First-principles data

NiO12P4Zn in C2/c, (11-1) face, top layer a half layer of O, then Zn (out of ZnO), O, PO, O, O, O, PO, P (out of PO) and O and, on the other side, top layer O (out of PO), then P, O, O (out of ZnO), a half layer of O and 2 O by r2SCAN+U -> average surface energy of the two slab faces 0.68 J/m2, filled surface-state position with respect to the VB maximum 1.25 eV, unoccupied surface-state depth (Ec − Ess) 1.02 eV, mean direction-averaged surface stress (tensile positive) 0.9 N/m